Computed values

FeRh2Al3 (space group P4/mmm), +3.6% shear strain between [100] and [001] / LDA / density of states N(E) averaged over approximately EF ± 0.2 eV 0.539 states/eV per atom
Al4SiC4 (space group P63mc), at 4.5 GPa / r²SCAN / effective mass of electrons 0.33 m0
PdCo2PtSn2 (space group #156) / GGA-PBEsol / theoretical energy band gap 0.00 eV
LuZn4 (space group I4/mmm) / PET-OMAD-S (machine-learned potential) / Hill shear modulus 31.43 GPa / Young's modulus E in the Hill approximation 83.60 GPa / polycrystalline Poisson's ratio ν (Hill average) 0.330 / longitudinal sound velocity vl (polycrystalline) 3.745 km/s / polycrystalline shear wave velocity 1.887 km/s / ΘD (elastic) 247.8 K
Y3Mn2In3 (space group #189) / HSE06 / density of states N(E) averaged over approximately EF ± 0.2 eV 0.523 states/eV per atom / electron spin polarization in an energy window around EF -12.62 % / highest spin magnetic moment among all atomic sites 4.527 μB
HgI2 (space group #166) / evGW@r2SCAN / theoretical energy band gap 2.31 eV [lab value: HgI2 (P42/nmc): band gap = 2.13 eV (300 K)]
C7H8O2Te (space group #2) / r2SCAN+D3(BJ) (remark: doubtful) / direction-averaged hole mass mh (harmonic mean) 2.273 m0
Cr2TiTe2Se2 (space group #8), -1.5% uniaxial deformation along [100] / SOGGA11 / density of states N(E) averaged over approximately EF ± 0.2 eV 0.617 states/eV per atom / electron spin polarization in an energy window around EF 42.49 % / highest spin magnetic moment among all atomic sites 3.084 μB